When one Ar atom in non-crystalline HfAl2O5 (at one cell's bottleneck, in a ring of 4 Al, 2 Hf and 6 O atoms, centred 1.37 Å from the nearest atom of the undisturbed glass, closest contact Ar to Al 2.30 Å, at the transition state) is calculated with r²SCAN+rVV10 (remark: a learned potential made the glass; bonds of the glass change; the top is approximate, as no saddle converged), the Ar Bader charge is -0.06 e, the max. glass-atom displacement is 1.17 Å and the ΔE_strain of the amorphous host is 3.31 eV.

When interstitial argon in dinickel silicide (space group Pnma, #62) (another low site, Ar takes a site of Si and pushes that atom out, Ar next to 10 Ni and 1 Si, host Si/Ni displaced off the lattice sites, 0.21 Å from the nearest ideal Si site) is calculated with r²SCAN, the Bader charge on Ar is -0.18 e and the argon atomic volume V from Bader partitioning is 13.3 Å3.

We ran r²SCAN on interstitial argon in Al3Ni2 (space group P-3m1, #164) (ground-state site, Ar next to 4 Al and 1 Ni, Al/Ni displaced from lattice positions) and found that its Bader charge on Ar is -0.35 e and its argon atomic volume V from Bader partitioning is 17.7 Å3.

We ran r²SCAN+rVV10 on one Ar atom in amorphous SnO2 (at one cell's lowest site, centred 2.06 Å from the nearest atom of the undisturbed glass, closest contact Ar to O 2.70 Å, at rest) (remark: a learned potential made the glass; bonds of the glass change) and found that its Ar Bader charge is -0.02 e, its max. glass-atom displacement is 1.41 Å, its ΔE_strain of the amorphous host is 1.30 eV and its residual network strain energy once the penetrant is removed is 0.72 eV.